* N8SiTi5 (F-43m): DFT-PBE minimum optical phonon frequency ω_min at the Γ point (imaginary modes negative) -226.0 cm⁻¹
* K2NiF4-type dibarium stannate, biaxially strained by +3% in the (110) plane, cell otherwise fixed: rigid-ion Morse (force field) E_strain 20.21 meV atom⁻¹, average of the two in-plane principal stresses (tension taken as positive) 6.026 GPa
* SiO2 (P6222), +2% biaxial strain in the (0001) plane: DFT-PBE E_strain 4.887 meV atom⁻¹, average of the two in-plane principal stresses (tension taken as positive) 2.909 GPa
* HfSe4Sn (Cmmm): DFT-PBE mean density of states in a window of roughly ±0.2 eV centred on EF 0.208 states/eV per atom
* tetragonal YOCl (P4/nmm), +3% biaxial strain in the (001) plane, other dimensions held: GW (G₀W₀@PBEsol) calculated energy gap 7.1 eV
* Co12TaTi3 (R-3m): SevenNet-0 (machine-learned potential) E_form -0.3 eV atom⁻¹
* GaInO3 (C2/m), at p = 4 GPa: mBJ electron effective mass 0.31 m₀
* ordered Hf0.5Ti0.5O2 (Pmn21): DFT-r2SCAN calculated energy gap 2.5 eV; vs expt.: Hf0.5Ti0.5O2 (orthorhombic, Pbcn): optical gap 3.42 eV (film, annealed, indirect allowed transition, XPS Hf:Ti 0.38:0.62, optical absorption)